1. Ta at the Σ13 (320)[001] symmetric tilt grain boundary in fcc Cu, substituting for Cu 2.5 Å from the boundary plane, one solute atom per 0.69 nm²: r²SCAN (remark: this method missed its lab check) segregation energy relative to a substitutional site in bulk Cu (negative = favorable segregation) 0.02 eV